In experiments on UN (Fm-3m), the ordered moment is 0.75 μB (for U). NaCl-type UN was studied in r2SCAN, where its spin moment per U atom equals 1.53 μB.

B4 U1 (#127) was studied in r2SCAN+D3, where its spin moment per U atom equals 1.79 μB.

Experimentally, UAs2 (P4/nmm) has an ordered moment of 1.6 μB (tetragonal, for U, neutron diffraction). Within vdW-DF-cx, UAs2 (P4/nmm) is found to have a spin moment per U atom of 1.40 μB.

rock-salt UO was studied in r2SCAN, where its spin moment per U atom equals 1.69 μB.